Simulation summary

According to vdW-DF2, the (11-20) surface of RbNaHg2Br6 (R-3) (10.7 Å film) (remark: doubtful: the cells may differ in a second way, such as a distortion that only some of them made, so their differences needn't come from the stated change) has an ionization energy of 7.0 eV.
At the optPBE-vdW level, a sheet of In2 Te3 (C2/m) (2 ML) shows an ionization energy of 5.0 eV.
At the HSE12s level, a (100)-oriented Cl3 Rb1 surface (P$\bar{1}$) (t$_{film}$ = 16.5 Å) shows an ionization energy of 8.0 eV.
According to r2SCAN, a (11$\bar{2}$0)-oriented Am1 F2 O2 Rb1 surface (R$\bar{3}$m) (t$_{film}$ = 4.2 Å) has an ionization energy of 4.1 eV.